When substitutional Mg on the Si site at the C-core 30° Shockley partial in silicon carbide (SiC) (space group F-43m) (Burgers vector 1/6⟨112⟩, line along ⟨110⟩, glide plane (111), core structure: glide set, with its core atoms paired along the line, one defect per 12.3 Å of line) is calculated with r²SCAN, the dNN(Mg) at the dislocation core, q = -1 is 2.08 Å, the Löwdin atomic charge of Mg at the dislocation core (defect charge state -1) is 1.55 e, the m_Hirshfeld(Mg) at the dislocation core, q = -1 is 0.05 μ_B, the lowest-energy site to core center distance (q = -1) is 1.7 Å and the excess Voronoi volume, in the undecorated dislocation core, of the lowest-energy site for defect charge -1 is 10.6 %.

We ran r²SCAN on magnesium on the gallium sublattice at the Ga-core 30° Shockley partial dislocation in gallium antimonide (GaSb) (space group F-43m) (Burgers vector 1/6⟨112⟩, line along ⟨110⟩, glide plane (111), core structure: glide set, with its core atoms paired along the line, one defect per 17.3 Å of line) and found that its shortest interatomic distance from Mg in the bulk crystal (charge state -1) is 2.74 Å and its Löwdin charge of Mg in the bulk, charge state -1 is 1.35 e.